| crystal | symmetry | case | theory | remark | result |
|---|---|---|---|---|---|
| trigonal ordered TaSnS$_{3.5}$Se$_{0.5}$ | P3m1 | - | r²SCAN+D3(BJ) | without LO-TO splitting | highest zone-center phonon 387 cm⁻¹ |
| rhombohedral Ga$_4$AlN$_2$As$_3$ | R3m | - | PET-OMAD-S (machine-learned potential) | - | elastic constant C44 37.77 GPa; Poisson's ratio (Hill average) 0.316; Vickers hardness (empirical estimate) 5.787 GPa; longitudinal speed of sound in a polycrystal 5.194 km/s; transverse speed of sound in a polycrystal 2.696 km/s; elastic Debye temperature 345.4 K |
| orthorhombic LiHSe | Ama2 | - | RPA@r²SCAN | - | formation energy -0.74 eV per atom |
| orthorhombic V$_2$Al$_5$Zn | Cmmm | - | PBEsol+SOC | doubtful: the cell and its end members may not have kept one structure | energy of mixing from VAl3 and VZn3 in the I4/mmm structure -15.92 meV/atom |
| tetragonal MgAlIn$_2$ | I$\bar{4}$m2 | - | TM | - | density of states within about 0.2 eV of the Fermi level 0.396 states/eV per atom; mean Fermi velocity 12.52 10⁵ m/s |
| Sc2In2N | R-3m | - | r²SCAN+rVV10 | - | volume 18.8 Å³ per atom |
| tetragonal TiNb$_2$Al | P4$_2$/mmc | - | r²SCAN+D3(BJ)-ATM+SOC | - | volume 17.0 Å³ per atom |
| rhombohedral ordered Cd$_{0.75}$Zn$_{0.25}$Se$_{0.25}$Te$_{0.75}$ | R3m | - | GGA-PBEsol | - | formation energy -0.42 eV per atom |
| monoclinic SrAgO$_2$ | C2/m | under uniaxial strain of +2.4% in the [001] direction | r²SCAN+D3(BJ) | - | computed band gap 0.80 eV |
| rhombohedral LuCoH$_6$ | R$\bar{3}$m | at the lattice parameters of LaCoH$_6$ | GGA-PBEsol | - | lowest optical phonon at the zone centre (negative if imaginary) -66.65 cm⁻¹; mean electronic relative permittivity 8.590; long-wavelength refractive index (mean over directions) 2.931; birefringence (extraordinary less ordinary index) 0.185 |
| Mg2CdZnSe4 | I-42m | - | r²SCAN | - | electron effective mass 0.17 electron masses |
| tetragonal CoNi$_5$Al$_2$ | I4/mmm | - | HSE | - | density of states within about 0.4 eV of the Fermi level 0.295 states/eV per atom; spin polarisation near the Fermi level -7.99 %; largest spin moment on one atom 2.013 μB |
| orthorhombic Zr$_5$Te | Cmmm | 8 GPa | r²SCAN | - | volume 21.0 Å³ per atom |
| Si3Ge2Sn | I-4m2 | at 1 GPa | GGA-PBEsol | doubtful: the gap is so narrow that the bands may be crossed or inverted | computed band gap 0.07 eV |
| monoclinic ordered Na$_{0.5}$Li$_{0.5}$KS | C2 | - | r²SCAN | - | electron effective mass 0.34 electron masses |
| triclinic BaGe$_2$O$_5$ | P$\bar{1}$ | - | HISS | - | computed band gap 5.12 eV |
| CsK2Al3Bi3H3 | R3 | - | WC | - | volume 27.1 Å³ per atom |
| trigonal ordered Ta$_{1.5}$Nb$_{0.5}$TiC$_3$ | P3m1 | - | r²SCAN | - | volume 10.8 Å³ per atom |
| LaCu2Zn2 | I4/mmm | - | BEEF-vdW | - | volume 19.1 Å³ per atom |
| hexagonal BaZnBO$_3$F | P$\bar{6}$ | (11$\bar{2}$0)-plane biaxial strain: +3% | r²SCAN+D3(BJ)-ATM | - | static dielectric constant 11.6 |
| Ba4HfSnO8 | Cmmm | - | PET-MAD-S 1.6 (machine-learned potential) | - | volume 16.5 Å³ per atom |
| hexagonal Ni$_2$GeSb | P$\bar{6}$m2 | - | HSE | doubtful | density of states within about 0.2 eV of the Fermi level 0.287 states/eV per atom |
| MgMoN2 | P63/mmc | +1.5% biaxial strain in the (10-10) plane | PET-OMAD-S (machine-learned potential) | - | lowest optical phonon at the zone centre (negative if imaginary) 115.1 cm⁻¹ |
| Ga2AlB2N5 | Imm2 | - | r²SCAN+rVV10 | without LO-TO splitting | highest zone-center phonon 1011 cm⁻¹ |
| tetragonal Cu$_2$Al | P4/nmm | - | r²SCAN | - | volume 13.3 Å³ per atom |
| monoclinic ZnMoS$_4$ | P2/c | - | PBEsol+DMFT | - | largest lasting moment of a d shell in the paramagnet 0.020 μB; largest instantaneous moment of a d shell 1.748 μB; mass enhancement of the quasiparticles 1.065 |
| tetragonal GaBP$_2$ | P$\bar{4}$m2 | - | optPBE-vdW | - | volume 16.1 Å³ per atom |
| orthorhombic Ca$_2$NiPdIn$_4$ | Amm2 | - | MACE-MPA-0 (machine-learned potential) | - | formation energy -0.50 eV per atom |
| tetragonal Mo$_2$Ag$_2$Cu | I4mm | 4 GPa | r²SCAN+SOC | - | density of states within about 0.2 eV of the Fermi level 0.635 states/eV per atom |
| hexagonal Ti$_2$InC | P6$_3$/mmc | (10$\bar{1}$0)-plane biaxial strain: +3.6% | GGA-PBEsol | - | volume 15.5 Å³ per atom |
| ZrVBr6 | P-31m | at 1.5 GPa | r²SCAN+D3(BJ) | - | volume 27.8 Å³ per atom |
| Co2GaGe2 | P-3m1 | - | SevenNet-l3i5 (machine-learned potential) | - | volume 13.9 Å³ per atom |